First-principles data

BaLaBS4 in P21/m
functional: r2SCAN with spin–orbit coupling
spin splitting ΔEVB: 0.00 meV
linear spin-splitting coefficient for holes: 0.00 eV Å
spin splitting ΔCB: 0.00 meV
spin-splitting parameter α of the conduction band: 0.00 eV Å

La3BiO4Br4 in Pmm2
functional: r2SCAN with spin–orbit coupling
spin splitting ΔEVB: 0.00 meV
linear spin-splitting coefficient for holes: 0.12 eV Å
spin splitting ΔCB: 620 meV

Pb4Sb6S13 in C2/m
functional: r2SCAN with spin–orbit coupling
spin splitting ΔEVB: 0.00 meV
linear spin-splitting coefficient for holes: 0.00 eV Å
spin splitting ΔCB: 0.00 meV
spin-splitting parameter α of the conduction band: 0.00 eV Å

Be2InO2(PO4) in C2/c, no. 15
functional: r2SCAN with spin–orbit coupling
spin splitting ΔEVB: 0.00 meV
linear spin-splitting coefficient for holes: 0.00 eV Å
spin splitting ΔCB: 0.00 meV
spin-splitting parameter α of the conduction band: 0.00 eV Å

GeF3 in P42/mcm
functional: r2SCAN with spin–orbit coupling
spin splitting ΔEVB: 0.00 meV
linear spin-splitting coefficient for holes: 0.00 eV Å
spin splitting ΔCB: 0.00 meV
spin-splitting parameter α of the conduction band: 0.00 eV Å

CsCeScS5 in Cmcm, no. 63
functional: r2SCAN with spin–orbit coupling
spin splitting ΔEVB: 0.00 meV
linear spin-splitting coefficient for holes: 0.00 eV Å
spin splitting ΔCB: 0.00 meV
spin-splitting parameter α of the conduction band: 0.00 eV Å

Ra(NH3)2(BH4)2 in Pnc2, no. 30
functional: r2SCAN with spin–orbit coupling
spin splitting ΔEVB: 0.00 meV
spin splitting ΔCB: 0.00 meV

Na3CaMg3AlF14 in R-3m, no. 166
functional: r2SCAN with spin–orbit coupling
spin splitting ΔEVB: 0.00 meV
linear spin-splitting coefficient for holes: 0.00 eV Å
spin splitting ΔCB: 0.00 meV
spin-splitting parameter α of the conduction band: 0.00 eV Å

PbS3 in P21/m
functional: r2SCAN with spin–orbit coupling
spin splitting ΔEVB: 0.00 meV
linear spin-splitting coefficient for holes: 0.00 eV Å
spin splitting ΔCB: 0.00 meV
spin-splitting parameter α of the conduction band: 0.00 eV Å

BiCl2F in Immm, no. 71
functional: r2SCAN with spin–orbit coupling
spin splitting ΔEVB: 0.00 meV
linear spin-splitting coefficient for holes: 0.00 eV Å
spin splitting ΔCB: 0.00 meV
spin-splitting parameter α of the conduction band: 0.00 eV Å

C10H12N2 in Cc, no. 9
functional: r2SCAN with spin–orbit coupling
spin splitting ΔEVB: 0.00 meV
spin splitting ΔCB: 0.00 meV

RbScSn2F8 in P-1, no. 2
functional: r2SCAN with spin–orbit coupling
spin splitting ΔEVB: 0.00 meV
linear spin-splitting coefficient for holes: 0.00 eV Å
spin splitting ΔCB: 0.00 meV
spin-splitting parameter α of the conduction band: 0.00 eV Å

C20H20O6 in P-1, no. 2
functional: r2SCAN with spin–orbit coupling
spin splitting ΔEVB: 0.00 meV
linear spin-splitting coefficient for holes: 0.00 eV Å
spin splitting ΔCB: 0.00 meV
spin-splitting parameter α of the conduction band: 0.00 eV Å

Ra2LuSbO6 in Fm-3m
functional: r2SCAN with spin–orbit coupling
spin splitting ΔEVB: 0.00 meV
linear spin-splitting coefficient for holes: 0.00 eV Å
spin splitting ΔCB: 0.00 meV
spin-splitting parameter α of the conduction band: 0.00 eV Å

C16H13Br2NO in P21/m
functional: r2SCAN with spin–orbit coupling
spin splitting ΔEVB: 0.00 meV
linear spin-splitting coefficient for holes: 0.00 eV Å
spin splitting ΔCB: 0.00 meV
spin-splitting parameter α of the conduction band: 0.00 eV Å

Sr3TiNb4O15 in Pc, no. 7
functional: r2SCAN with spin–orbit coupling
spin splitting ΔEVB: 0.00 meV
spin splitting ΔCB: 0.00 meV